First-principles data

[r2SCAN+rVV10] orthorhombic magnesium silicon nitride (Pna21, No. 33), (010) facet: surface energy σ = 2.35 J/m²
[r2SCAN+rVV10] Sb5Se8 (F-43m, No. 216), (331) facet (remark: perhaps lowered by a distortion): surface energy σ = 0.23 J/m²
[DFT (r2SCAN)] monoclinic dysprosium oxide (C2/m, No. 12), (401) facet: surface energy σ = 1.10 J/m²
[DFT (r2SCAN)] ZnAu2SiTe4 (I-4, No. 82), (110) facet: surface energy σ = 0.29 J/m²
[DFT (r2SCAN)] hafnium oxide (Pbcn, No. 60), (010) facet: surface energy σ = 1.50 J/m²
[DFT (r2SCAN)] PbSb2O6-type calcium metaantimonate (P-31m, No. 162), (0001) facet (remark: may be polar): surface energy σ = 2.23 J/m²
[DFT (r2SCAN)] titanium digermanide (P6222, No. 180), (22-43) facet: surface energy σ = 1.44 J/m²
[r2SCAN+rVV10] BPH4 (Pmn21, No. 31), (012) facet: surface energy σ = 0.18 J/m²
[DFT (r2SCAN)] LiCu2S2 (I-42d, No. 122), (102) facet: surface energy σ = 0.46 J/m²
[DFT (r2SCAN)] SrTi2O5 (Cmcm, No. 63), (001) facet: surface energy σ = 0.73 J/m²
[DFT (r2SCAN)] LiBeP (R3m, No. 160), (10-11) facet: surface energy σ = 0.71 J/m²
[r2SCAN+rVV10] barium metavanadate (C2/m, No. 12), (20-1) facet: surface energy σ = 0.49 J/m²
[DFT (r2SCAN)] RuAsP (Pmn21, No. 31), (110) facet: surface energy σ = 1.49 J/m²
[DFT-PBEsol] YCuZn4 (P-6m2), (11-20) surface: surface energy σ = 1.48 J/m²
[DFT (r2SCAN)] Mo2F (P-3m1), (10-11) surface (remark: perhaps lowered by a distortion): surface energy σ = 0.59 J/m²
[DFT (r2SCAN)] Hf2Nb9Tc (C2/m), (11-6) surface: surface energy σ = 2.21 J/m²